First-principles data

Q: What does r2SCAN+D3(BJ)-ATM give for Mg3Hf2ZrIr3Al3 in Imm2?
A: The cell volume per atom is 16 Å³/atom.

Task: estimate the DFT-HSE06 result for orthorhombic Pb3Ge5 in Pmm2, No. 25.
Answer: cell volume per atom 29 Å³/atom

Q: What does PET-OMAD-S (machine-learned potential) give for cubic RhCoAl2 in Fm-3m, No. 225?
A: The cell volume per atom is 12 Å³/atom.

Q: What does PET-MAD-S 1.6 (machine-learned potential) give for monoclinic Ba2SrPbTe4 in P2/m, No. 10?
A: The cell volume per atom is 40 Å³/atom.